Calculated properties

When Al3AsTe3 (Cm) is calculated with r2SCAN+rVV10, the shear modulus is 26.5 GPa, the Young's modulus is 66.2 GPa, the Poisson ratio is 0.25, the density is 4.46 g/cm³, the hydrostatic bulk modulus is 43.5 GPa and the universal anisotropy index is 0.81.
When La₂AsSe (R3̄m) is calculated with r2SCAN+rVV10, the shear modulus is 41.6 GPa, the Young's modulus is 105 GPa, the Poisson ratio is 0.26, the density is 6.23 g/cm³, the hydrostatic bulk modulus is 73.4 GPa and the universal anisotropy index is 1.5.
When TlCu₂SnBr₈ (P1̄) is calculated with r2SCAN+rVV10, the formation energy is -0.61 eV per atom.
We ran r2SCAN on NaNb₄(PO₄)₆ (R3̄) and found that its volume is 14.0 Å³ per atom.
We ran r2SCAN on YFe (Cmcm) and found that its states at the Fermi level per eV per atom of its element (Y 4d) is 0.57 and its states at the Fermi level per eV per atom of its element (Fe 3d) is 0.72.
We ran HSE06 on Ni₂FeSnO₆ (R3) and found that its calculated gap of one spin is 4.66 eV.
We ran r2SCAN+rVV10 on Rb2Ce2US6 (C2/m) and found that its largest spin moment within a sphere is 1.91 μB.
When ordered Mg₂Ge₀.₅Si₀.₅ (P4/mmm) is calculated with HSE06, the calculated least direct gap is 0.53 eV and the calculated band gap with spin-orbit coupling is 0.40 eV.
When Mg3MnAu4 (P4/mmm) is calculated with r2SCAN, the formation energy is -0.53 eV per atom.
We ran r2SCAN+rVV10 shifted to the HSE06 gap on Cs₃CuTeS₉ (Cmce) and found that its refractive index at long wavelengths is 2.20, its electronic permittivity is 4.83, its refractive index at 589 nm is 2.36, its birefringence at long wavelengths is 0.306, its birefringence at 589 nm is 0.381 and its onset of direct absorption at 1 per μm is 2.48 eV.
When RbMnGaF₆ (P312) is calculated with r2SCAN+U, the nearest neighbours (Ga–F) is 1.90 Å, the nearest neighbours (Mn–F) is 2.13 Å and the nearest neighbours (Rb–F) is 2.81 Å.
We ran r2SCAN on Sc2SeS (R-3m) and found that its absorption of a small sphere in water (400 to 700 nm) is 38 μm²/μm³ and its absorption of a small sphere in water (700 to 1350 nm) is 7.0 μm²/μm³.
We ran r2SCAN on La6MgCo2 (C2/m) and found that its permittivity at 633 nm (ε1) is -3.6 and its permittivity at 633 nm (ε2) is 24.
We ran r2SCAN+rVV10 on Ca₂PuTe₃ (Immm) and found that its nearest neighbours (Ca–Te) is 3.16 Å and its nearest neighbours (Pu–Te) is 3.18 Å.
When BiGe₂Te₄ (Cmcm) is calculated with r2SCAN+rVV10, the volume is 28.9 Å³ per atom.
When Li₄ZnAl₃ (P4̄m2) is calculated with r2SCAN, the permittivity at 633 nm (ε1) is 17 and the permittivity at 633 nm (ε2) is 17.